Computed values

Calculations on tricarbonyl(trimethylenemethane)ruthenium adsorbed on amorphous SiO2 slab bearing 4.1 surface Si-CH3 groups per nm² (simulation cell cross-section 1.45 nm²) with r²SCAN+rVV10 (remark: one patch of a glass that a learned potential made; the slab may have a lower form) yield a shortest distance from the molecule's H to the surface's Si of 3.10 Å and a Q_Bader(adsorbate) of -0.01 e.